Computed values

Calculations on a full inhibitor layer of (dimethylamino)dimethyl(3,3,3-trifluoropropyl)silane (bound by SiMe2(C2H4CF3)(NMe2) → SiC7H15NF3* + ½ H2) on bare Ru(0001) surface (supercell area 1.57 nm², surface density 1.9 molecules per nm²) with r2SCAN+rVV10 yield an average carbon–ruthenium distance for the bonds that attach the adsorbate to the surface of 2.29 Å, an average nitrogen–ruthenium distance for the bonds that attach the adsorbate to the surface of 2.36 Å, an average Bader partial charge of the largest surface-bound fragment of a molecule of -0.39 e and a change in the surface-normal dipole moment per cell compared with the uninhibited surface, positive if its positive end is on the vacuum side of 1.28 e Å.